Calculated properties

Formula & Symmetry & System & Method & Remark & Result \\
\hline
dehydrated amorphous SiO$_2$ with strained, exposed Si sites and 1.4 free OH/nm² & - & C atom (bonded to 2 H, N and C; one of 4 alike) of intact adsorbed Hf(NEtMe)4, coverage 0.69 per nm² & r2SCAN ΔSCF on r2SCAN+rVV10 geometries & its lab check passed, but had no case like this; one small patch, and a learned potential made the glass; the surface is metastable, as it has a lower form; at best metastable, as a reacted form is lower & BE(C 1s) relative to E$_{vac}$ of the surface prior to adsorption (single-line experimental calibration) 291.01 eV \\
amorphous SiO2 with one OH group to six Si (modelled as Si36O75H6) & - & reaction Si-O + H2 → Si-H + H-O of one molecule with one Si-O bond, at one 1.61 Å bond picked as typical, with the attacked Si bonded to 4 O, and the leaving O to 2 Si at an angle of 157° to the bond & r2SCAN on r2SCAN+rVV10 geometries & barely checked against measurements; the glass is a bond-switching model; probably about 0.2 eV too low, to judge by coupled cluster on molecules & transition state energy E$_{TS}$ (referenced to the free gas and pristine glass) 2.72 eV; activation energy relative to the molecule's lowest-energy state next to the bond 2.25 eV \\
gas-phase reaction Ga(nPr)Cl2 → GaHCl2 + propene & - & - & transition-state theory on CCSD(T)//PBE0-D3(BJ) & not checked against measurements & log10 of the HPL rate constant k∞ in s⁻¹ at 200 °C -7.4; log10 of the HPL rate constant k∞ in s⁻¹ at 300 °C -3.9; log10 of the HPL rate constant k∞ in s⁻¹ at 400 °C -1.3 \\
lone Co atom on free-standing graphene with a triangular tetravacancy (central C and its three neighbours missing) singly H-terminated at its 6 rim sites & - & - & rev-vdW-DF2 on r2SCAN+rVV10 geometries & not checked against measurements; leaving the opening costs more & through-plane migration barrier across the sheet from the landing site 0.72 eV \\
gaseous AlCl2(NH2) & - & name: amidodichloroaluminium & PBE0-D3(BJ)//ωB97X-D3(BJ) & not checked against measurements & adiabatic ionization energy (AIE) 9.79 eV; EA_adiab 0.71 eV; vertical photodetachment energy of the anion 2.06 eV \\
Cl_O in amorphous In-Ga-Zn-O (In:Ga:Zn = 5:1:6) & - & at an O site originally bonded to Zn at 1.94 Å, Zn at 1.97 Å, Zn at 2.03 Å, In at 2.10 Å, Fermi level at the conduction band minimum, against ½Cl2 and ½O2 & HISS & a learned potential made the glass; not checked against measurements; one site in one model & energy of formation for charge state +1 1.78 eV \\
H_i in the interfacial region of SiO$_2$ on Si(111) & - & 0.1 Å into the amorphous SiO2 from interface 2, bonded to 2 Si at charge +1, bonded to 1 Si at charge -1 & HISS & one site in one model; a metastable level in HSE06; the same calculation in HSE06 missed its lab check & thermodynamic transition level ε(+1/0) relative to the Si valence band maximum 1.13 eV; thermodynamic transition level ε(0/-1) relative to the Si valence band maximum 1.18 eV \\
zincblende GeSi & F$\bar{4}$3m & substitutional yttrium impurity at the germanium site, in the growth that favours it most, with chemical potentials relative to the elements of -2.07 eV for Y and 0 eV for Ge & r2SCAN with HSE06 band edges & not converged with the cell's size; not checked against measurements & formation energy E$_f$ of the defect with charge 0 for a Fermi level at the top of the valence band 4.42 eV; formation energy E$_f$ of the defect with charge -1 for a Fermi level at the top of the valence band 4.75 eV; defect formation energy at mid-gap 4.20 eV \\